DFT results

Crystal & Space group & Theory & Formation energy [eV/atom] \\
\hline
CsCl-type CdTm & No. 221 & RPBE & -0.30 \\